Computed values

1. WIr3O8 [Immm], Ir-site Al (site 1 of 2), substituted fraction x = 1/6: BLYP density of states within about 0.4 eV of the Fermi level 0.447 states/eV per atom
2. Ir7Pt [P-1], Au substituting for Pt, 1 in 4: PBE density of states within about 0.4 eV of the Fermi level 1.089 states/eV per atom
3. YRu2Si2 [I4/mmm], neutral Y vacancy, 25-atom cell: BLYP density of states within about 0.4 eV of the Fermi level 0.509 states/eV per atom
4. CuSnO2 [P4/nmm]: PBEsol density of states within about 0.4 eV of the Fermi level 0.323 states/eV per atom
5. ordered Ta0.5Nb0.5C [P-6m2], C-site P, 25% P doping: r2SCAN density of states within about 0.4 eV of the Fermi level 0.429 states/eV per atom
6. ThNi2P2 [P4/nmm]: LDA density of states within about 0.4 eV of the Fermi level 0.427 states/eV per atom
7. SrLi [Pm-3m]: r2SCAN density of states within about 0.4 eV of the Fermi level 0.881 states/eV per atom
8. Ga3Al3N5P [P3m1], neutral N interstitial, 36-atom cell: r2SCAN density of states within about 0.4 eV of the Fermi level 0.076 states/eV per atom